Simulation summary

crystal & symmetry & system & theory & result \\
\hline
ZnCu3O4 & Pmm2 & - & MS-PBEl & net magnetization 0.29 μB per atom \\
ordered Al0.25Ga0.75P0.5As0.5 & P3m1 & under 4 GPa & r²SCAN & lowest optical phonon frequency at Γ (imaginary shown as negative) 54.41 cm⁻¹ \\
MgScNi4 & F-43m & - & vdW-DF-C09 & mean atomic volume 12.8 A^3/atom \\
Sc4BSe3 & Cmmm & - & r²SCAN+D3(BJ) & E_f -1.62 eV per atom \\
ordered In0.5Ga0.25Al0.25Sb & P-4m2 & - & GGA-PBEsol & K0 46 GPa \\
CuGeNO & Pmc21 & - & r²SCAN & a 3.065 Å; unit cell dimension b 6.744 Å; lattice constant c 5.100 Å; theoretical density 5.234 g/cc; average nearest-neighbor distance ⟨dNN⟩ 1.807 Å; average distance between Cu and its 2 nearest neighbours 1.885 Å \\
RbCdSbBr3Cl3 & P1 & +1.6% uniaxial strain along [100], other dimensions held & r²SCAN & average nearest-neighbor distance ⟨dNN⟩ 2.774 Å; minimum first-shell coordination distance d_min of Sb 2.674 Å; longest Sb bond length in the first coordination shell 2.835 Å \\
HfNbRuN3 & P312 & - & r²SCAN+rVV10 & average DOS within approximately ±0.4 eV of the Fermi level 0.519 states/eV per atom \\
GaAl3PAs3 & Cm & -1.5% biaxial strain in the (010) plane, other dimensions held & GGA-PBEsol & strain energy Es 5.831 meV atom⁻¹; average in-plane normal stress (+ tensile, − compressive) -2.895 GPa \\
GaB3As3P & P3m1 & - & SCAN & mean atomic volume 15.1 A^3/atom \\
Cs2TlInCl4 & P2/m & - & r²SCAN & electron effective mass 0.51 m_e \\
Li2NaTaS4 & P-42m & under biaxial strain of +4.5% in the (001) plane & G0W0+BSE & binding energy Eb of the lowest-energy direct exciton 2.269 eV; E_opt (first bright exciton) 4.284 eV; refractive index at λ = 589 nm from the Bethe–Salpeter equation 1.717 \\